First-principles data

crystal, case, method, remark, ¹⁷⁷Hf isotropic hyperfine parameter a_iso [MHz], dipolar ¹⁷⁷Hf hyperfine coupling constant T (A∥ = a_iso + 2T) [MHz]
ferroelectric orthorhombic HfO₂, "Mg–Ta complex (MgHf–TaHf), charge 0, spin 1/2, about C1 symmetry, nucleus: Hf with 7 O at 2.01 to 2.24 Å, 2.24 Å from the atom with the most spin", PBEsol on HSE06 geometries, this charge is never the stable one; the electron may be partly the host's own; the isotropic part lacks core polarization, -13.0, -0.40